Task: estimate the r²SCAN result for the 197Au Mössbauer spectrum of Ga2AuIrLa in #129.
Answer: quadrupole splitting (Au) 0.14 mm/s, field gradient Vzz (Au) 1.28 ×10²¹ V/m² and field gradient's asymmetry (Au) 0.00

Task: estimate the r²SCAN result for the 197Au Mössbauer spectrum of Au2AgPtSr8 in #10.
Answer: quadrupole splitting (Au) -0.30 mm/s, field gradient Vzz (Au) -2.80 ×10²¹ V/m² and field gradient's asymmetry (Au) 0.28

Task: estimate the r²SCAN result for the 193Ir Mössbauer spectrum of IrPdSr2O6 in #12.
Answer: quadrupole splitting (Ir) -3.06 mm/s, field gradient Vzz (Ir) -19.7 ×10²¹ V/m² and field gradient's asymmetry (Ir) 0.18

Q: What does r²SCAN give for the 193Ir Mössbauer spectrum of Mg2Ir2Ge in Immm?
A: The quadrupole splitting (Ir) is -5.63 mm/s, the field gradient Vzz (Ir) is -36.5 ×10²¹ V/m² and the field gradient's asymmetry (Ir) is 0.07.

Task: estimate the r²SCAN result for the 197Au Mössbauer spectrum of AuCuPt2 in #12.
Answer: quadrupole splitting (Au) -0.98 mm/s, field gradient Vzz (Au) -8.14 ×10²¹ V/m² and field gradient's asymmetry (Au) 0.93

Task: estimate the r²SCAN result for the 197Au Mössbauer spectrum of AuIrZr4 in #216.
Answer: quadrupole splitting (Au) 1.51 mm/s, field gradient Vzz (Au) 14.2 ×10²¹ V/m² and field gradient's asymmetry (Au) 0.00

Task: estimate the r²SCAN result for the 197Au Mössbauer spectrum of In3Au2PdSc3 in #189.
Answer: quadrupole splitting (Au) 2.72 mm/s, field gradient Vzz (Au) 25.6 ×10²¹ V/m² and field gradient's asymmetry (Au) 0.00

Q: What does r²SCAN give for the 193Ir Mössbauer spectrum of IrHfCaO6 in #163?
A: The quadrupole splitting (Ir) is 0.10 mm/s, the field gradient Vzz (Ir) is 0.61 ×10²¹ V/m² and the field gradient's asymmetry (Ir) is 0.31.

Q: What does r²SCAN give for the 193Ir Mössbauer spectrum of BeIrAcN in #129?
A: The quadrupole splitting (Ir) is 3.13 mm/s, the field gradient Vzz (Ir) is 20.3 ×10²¹ V/m² and the field gradient's asymmetry (Ir) is 0.00.

Q: What does r2SCAN+rVV10 give for the 197Au Mössbauer spectrum of Ce3Au2Sb3 in P63/mmc?
A: The quadrupole splitting (Au) is -0.71 mm/s, the field gradient Vzz (Au) is -6.73 ×10²¹ V/m² and the field gradient's asymmetry (Au) is 0.01.

Task: estimate the r²SCAN result for the 193Ir Mössbauer spectrum of ZnIrNi2B in #123.
Answer: quadrupole splitting (Ir) -4.23 mm/s, field gradient Vzz (Ir) -27.4 ×10²¹ V/m² and field gradient's asymmetry (Ir) 0.00

Task: estimate the r²SCAN result for the 193Ir Mössbauer spectrum of Al3CuIrRhHf3 in #174.
Answer: quadrupole splitting (Ir) 6.39 mm/s, field gradient Vzz (Ir) 41.4 ×10²¹ V/m² and field gradient's asymmetry (Ir) 0.00

Q: What does r²SCAN give for the 193Ir Mössbauer spectrum of Ga2IrY in #63?
A: The quadrupole splitting (Ir) is 1.92 mm/s, the field gradient Vzz (Ir) is 11.6 ×10²¹ V/m² and the field gradient's asymmetry (Ir) is 0.68.

Q: What does r²SCAN give for the 193Ir Mössbauer spectrum of IrY4Se3 in #65?
A: The quadrupole splitting (Ir) is 1.93 mm/s, the field gradient Vzz (Ir) is 11.2 ×10²¹ V/m² and the field gradient's asymmetry (Ir) is 0.87.

Task: estimate the r²SCAN result for the 197Au Mössbauer spectrum of Sc4Pd3Au2 in C2/m.
Answer: quadrupole splitting (Au) -1.00 mm/s, field gradient Vzz (Au) -9.40 ×10²¹ V/m² and field gradient's asymmetry (Au) 0.15

Task: estimate the r²SCAN result for the 197Au Mössbauer spectrum of Au2PdLa6C in #14.
Answer: quadrupole splitting (Au) 1.91 mm/s, field gradient Vzz (Au) 15.8 ×10²¹ V/m² and field gradient's asymmetry (Au) 0.94

Q: What does r²SCAN give for the 193Ir Mössbauer spectrum of Al2IrCa in #62?
A: The quadrupole splitting (Ir) is 2.66 mm/s, the field gradient Vzz (Ir) is 16.7 ×10²¹ V/m² and the field gradient's asymmetry (Ir) is 0.42.

Task: estimate the r²SCAN result for the 193Ir Mössbauer spectrum of Nb3Ru3Ir2 in Pmmm.
Answer: quadrupole splitting (Ir) 0.60 mm/s, field gradient Vzz (Ir) 3.59 ×10²¹ V/m² and field gradient's asymmetry (Ir) 0.71

Task: estimate the r²SCAN result for the 197Au Mössbauer spectrum of In2AuBa2 in #38.
Answer: quadrupole splitting (Au) 3.91 mm/s, field gradient Vzz (Au) 36.3 ×10²¹ V/m² and field gradient's asymmetry (Au) 0.30

Q: What does r²SCAN give for the 193Ir Mössbauer spectrum of Ir2CaK3O9 in #194?
A: The quadrupole splitting (Ir) is -1.26 mm/s, the field gradient Vzz (Ir) is -8.20 ×10²¹ V/m² and the field gradient's asymmetry (Ir) is 0.00.

Task: estimate the r²SCAN result for the 193Ir Mössbauer spectrum of IrRu in #59.
Answer: quadrupole splitting (Ir) -0.02 mm/s

Q: What does r²SCAN give for the 197Au Mössbauer spectrum of Ga3AuPd4Ca2 in #115?
A: The quadrupole splitting (Au) is -0.31 mm/s, the field gradient Vzz (Au) is -2.88 ×10²¹ V/m² and the field gradient's asymmetry (Au) is 0.00.

Task: estimate the r2SCAN+rVV10 result for the 193Ir Mössbauer spectrum of IrNi2Se6 in #12.
Answer: quadrupole splitting (Ir) 1.74 mm/s, field gradient Vzz (Ir) 11.2 ×10²¹ V/m² and field gradient's asymmetry (Ir) 0.17

Task: estimate the r²SCAN result for the 193Ir Mössbauer spectrum of La3Ir2Zn3 in Cmcm.
Answer: quadrupole splitting (Ir) -3.56 mm/s, field gradient Vzz (Ir) -21.4 ×10²¹ V/m² and field gradient's asymmetry (Ir) 0.71

Q: What does r²SCAN give for the 197Au Mössbauer spectrum of Zn5Au2Ag in #139?
A: The quadrupole splitting (Au) is -0.69 mm/s, the field gradient Vzz (Au) is -6.47 ×10²¹ V/m² and the field gradient's asymmetry (Au) is 0.00.

Q: What does r²SCAN give for the 197Au Mössbauer spectrum of ZnAuMg4 in #97?
A: The quadrupole splitting (Au) is -1.07 mm/s, the field gradient Vzz (Au) is -10.0 ×10²¹ V/m² and the field gradient's asymmetry (Au) is 0.00.

Task: estimate the r²SCAN result for the 193Ir Mössbauer spectrum of IrRhSrB2 in #119.
Answer: quadrupole splitting (Ir) 4.98 mm/s, field gradient Vzz (Ir) 32.3 ×10²¹ V/m² and field gradient's asymmetry (Ir) 0.00

Q: What does r²SCAN give for the 197Au Mössbauer spectrum of SnGaAu2Ba in #119?
A: The quadrupole splitting (Au) is 0.91 mm/s, the field gradient Vzz (Au) is 8.56 ×10²¹ V/m² and the field gradient's asymmetry (Au) is 0.17.

Q: What does r2SCAN+rVV10 give for the 193Ir Mössbauer spectrum of IrV2S6 in P-1?
A: The quadrupole splitting (Ir) is 1.66 mm/s, the field gradient Vzz (Ir) is 10.5 ×10²¹ V/m² and the field gradient's asymmetry (Ir) is 0.38.

Task: estimate the r²SCAN result for the 197Au Mössbauer spectrum of Al3AuLa2 in #69.
Answer: quadrupole splitting (Au) 4.86 mm/s, field gradient Vzz (Au) 45.8 ×10²¹ V/m² and field gradient's asymmetry (Au) 0.01

Q: What does r²SCAN give for the 197Au Mössbauer spectrum of AuIrSc2 in #123?
A: The quadrupole splitting (Au) is 0.02 mm/s.

Q: What does r²SCAN give for the 197Au Mössbauer spectrum of MgPt2AuO6 in Cmmm?
A: The quadrupole splitting (Au) is 3.54 mm/s, the field gradient Vzz (Au) is 33.0 ×10²¹ V/m² and the field gradient's asymmetry (Au) is 0.26.